First-principles data

Crystal, Theory, Remark, Unrelaxed separation energy per unit area [J m-2], Interfacial spacing [Å], WF of the contact [eV], Vacuum level (VL) shift due to the added sheet [eV]
RuO2 (110)/1L SnSe, r2SCAN+rVV10, the sheet didn't stay whole, 1.49, 1.77, 5.45, -0.850